Simulation summary

crystal  system  method  remark  calculated mean energy of the second-lowest Ti d level in the gap (above the valence band edge) [eV]  calculated bottom of the second-lowest Ti d level in the gap (above the valence band edge) [eV]  calculated top of the second-lowest Ti d level in the gap (above the valence band edge) [eV]  filling of the second-lowest Ti d level in the gap [%]  share on Ti of the second-lowest Ti d level in the gap [%]
4H-SiC (P63mc) doped with 7.6×10²⁰ cm⁻³ Ti (1.56% of the C sublattice)  periodically repeated neutral dopants, k site coordinated by 4 Si, r2SCAN lattice constants of the pristine host, site symmetry m, no SOC  LAK on r2SCAN geometries  not checked against measurements  1.91  1.80  1.98  100  48